DFT results

DD-PBE0 on HSE06 geometries gives Cr on In's site in bixbyite In2O3 (Ia-3) (charge +2, spin 1/2, on the In site with 6 O at a mean 2.19 Å, about C2 symmetry, nucleus: In with 6 O at 2.16 to 2.33 Å, 3.73 Å from the atom with the most spin, mean of 2 alike) an indium-115 quadrupole coupling constant eQV_zz/h of 181 MHz and a N↑ − N↓ in the atom's Voronoi cell of 0.001 electrons.